Calculated properties

We ran G₀W₀@r2SCAN (with r2SCAN's spin-orbit coupling added) on SnTeS (P21/c) and found that its theoretical smallest direct gap from G0W0 with spin-orbit coupling is 1.85 eV and its lowest direct bandgap relative to the fundamental bandgap (one-shot GW with spin-orbit interaction) is 0.00 eV.